Simulation summary

Q: What does TASK on r²SCAN+rVV10 geometries give for 2H-WSe$_{2}$ (space group P63/mmc) with F replacing 1% of the Se atoms (3.2×10²⁰ cm⁻³) (no SOC, bulk layered, periodic neutral dopants at the undoped r2SCAN+rVV10 lattice constants, m site) (remark: not checked against measurements; another form is close in energy, and other methods may prefer it; other states lie between the host-like edges)?
A: The calculated minimum filled-to-empty band gap E$_{gap}$ of the doped material across the Brillouin-zone sampling points is 1.002 eV.

Q: What does TASK on r²SCAN+rVV10 geometries give for 2H-WS2 (P63/mmc) with Ge on 2.08% of the S sites (7.7×10²⁰ cm⁻³) (bulk layered crystal, periodic array of neutral dopants, at the undoped r2SCAN+rVV10 lattice, site symmetry 3m, no spin-orbit coupling) (remark: not checked against measurements; another form is close in energy, and other methods may prefer it; other states lie between the host-like edges)?
A: The calculated minimum filled-to-empty band gap E$_{gap}$ of the doped material across the Brillouin-zone sampling points is 0.060 eV.

Q: What does HSE06 on r²SCAN geometries give for selenium-doped SiGe (F-43m) with a dopant concentration of 3.7×10²⁰ atoms/cm³ (1.56% of the silicon replaced) (long-range-ordered alloy, periodic impurities in the neutral charge state, lattice vectors from r2SCAN before doping, defect point group -43m, SOC off) (remark: not checked against measurements; its carriers are neither clearly free nor bound)?
A: The calculated minimum filled-to-empty band gap E$_{gap}$ of the doped material across the Brillouin-zone sampling points is 0.177 eV.

Task: estimate the HSE06 on r²SCAN geometries result for 4H-SiC (P63mc) with a substitutional Se concentration of 1.3×10²¹/cm³ (2.78% of C lattice sites) (q = 0 dopants repeated periodically, hexagonal site bonded to 4 Si, r2SCAN lattice constants of the undoped host, Cₛ site symmetry, spin-orbit omitted) (remark: not checked against measurements; another form is close in energy, and other methods may prefer it).
Answer: calculated minimum filled-to-empty band gap E$_{gap}$ of the doped material across the Brillouin-zone sampling points 0.723 eV